gas-phase ligand-exchange reaction GaF₃ + TiCl₄ → GaClF₂ + TiCl₃F
functional: ωB97X-D3(BJ)
length of the first reactant's gallium–fluorine bond undergoing reaction: 1.73 angstrom
first-reactant Mayer bond order for the Ga–F bond that undergoes reaction: 1.06
q_Hirshfeld(Ga) in the first reactant: 0.83 e
length of the titanium–chlorine bond that reacts in the second reactant: 2.16 angstrom
Mayer bond order of the reacting Ti-Cl bond in the second reactant: 1.20
Hirshfeld charge on Ti in the second reactant: 0.42 e

the reactant complex of the gas-phase protolysis GaF3 + CH3OH → Ga(CH3O)F2 + HF, singlet
functional: ωB97X-D3(BJ)
Ga–F separation for the bond that undergoes scission in the reaction: 1.76 angstrom
Mayer bond order of the Ga–F bond broken in the reaction: 0.97
H–O separation for the bond that undergoes scission in the reaction: 0.97 angstrom
Mayer bond order of the H–O bond broken in the reaction: 0.94
gallium–oxygen distance for the bond that the reaction forms: 2.01 angstrom
Mayer bond order of the Ga–O bond formed in the reaction: 0.46

gaseous GaFI, name: fluoroiodogallium
functional: ωB97X-D3(BJ)
Ga-F internuclear distance: 1.765 angstrom
Ga-I internuclear distance: 2.495 angstrom
θ(F–Ga–I): 118 deg

gaseous GaF(OH)2⁺, doublet, cation of: fluorodihydroxogallium
functional: ωB97X-D3(BJ)
Ga-F internuclear distance: 1.694 angstrom
minimum center–ligand bond length r(Ga–O): 1.714 angstrom
longest Ga(center)–O(ligand) distance: 2.039 angstrom
smallest F–Ga–O bond angle: 99 deg
∠(F–Ga–O)_max: 161 deg
angle O-Ga-O: 100 deg

gas-phase ligand-exchange reaction GaF₃ + SiH₂Cl₂ → GaHF₂ + SiHCl₂F
functional: ωB97X-D3(BJ)
length of the first reactant's gallium–fluorine bond undergoing reaction: 1.73 angstrom
first-reactant Mayer bond order for the Ga–F bond that undergoes reaction: 1.06
q_Hirshfeld(Ga) in the first reactant: 0.83 e
length of the silicon–hydrogen bond that reacts in the second reactant: 1.47 angstrom
Mayer bond order of the reacting Si-H bond in the second reactant: 0.94
Hirshfeld charge on Si in the second reactant: 0.35 e

transition state for gas-phase abstraction from GaF₃ by atomic hydrogen to give GaF₂ and HF, doublet pathway
functional: ωB97X-D3(BJ)
Ga-F distance (breaking bond): 1.93 angstrom
Ga-F Mayer bond order (breaking bond): 0.59
d(H–F) of the forming bond: 1.31 angstrom
H–F Mayer bond order (forming bond): 0.34

activated complex through which GaF₃ and SiH₂Cl₂ exchange ligands in the gas phase to form GaClF₂ and SiH₂ClF, singlet PES
functional: ωB97X-D3(BJ)
Ga-F distance (breaking bond): 1.92 angstrom
Ga-F Mayer bond order (breaking bond): 0.49
Si-Cl distance (breaking bond): 2.44 angstrom
Si-Cl Mayer bond order (breaking bond): 0.57
d(Ga–Cl) of the forming bond: 2.22 angstrom
Ga–Cl Mayer bond order (forming bond): 0.75

product complex for the gas-phase protonolysis reaction GaF₃ + HI → GaF₂I + HF, S = 0
functional: ωB97X-D3(BJ)
Ga–F separation for the bond that undergoes scission in the reaction: 2.17 angstrom
Mayer bond order of the Ga–F bond broken in the reaction: 0.28
H–I separation for the bond that undergoes scission in the reaction: 4.07 angstrom
Mayer bond order of the H–I bond broken in the reaction: 0.00
gallium–iodine distance for the bond that the reaction forms: 2.42 angstrom
Mayer bond order of the Ga–I bond formed in the reaction: 1.19